Computed values

formula  symmetry  case  theory  remark  lattice thermal conductivity at 300 K (free paths limited by boundaries to 20 nm) [W/(m K)]  lattice thermal conductivity at 300 K (free paths limited by boundaries to 100 nm) [W/(m K)]  lattice thermal conductivity at 300 K (free paths limited by boundaries to 1000 nm) [W/(m K)]
wurtzite InN  P6_3mc  substitutional antimony on the indium site, defects of charge +2 at 1×10²⁰ cm⁻³, no scattering by free electrons or holes, mean over crystal directions  r2SCAN + T-matrix and Boltzmann transport  this method missed its lab check on dopants that give free carriers; the defect's scattering is probably a little low  10.8  26.3  52.3